1. Ca3Ni2BN4 (P-4m2, no. 115): r2SCAN meta-GGA formation enthalpy -0.9 eV per atom
2. ScZn3 intermetallic (P63/mmc, no. 194): r²SCAN+rVV10 formation enthalpy -0.3 eV per atom
3. Ag2Sn intermetallic (Pnma, no. 62): r2SCAN meta-GGA formation enthalpy 0.1 eV per atom
4. TaOI2 (C2/m): r²SCAN+rVV10 formation enthalpy -1.5 eV per atom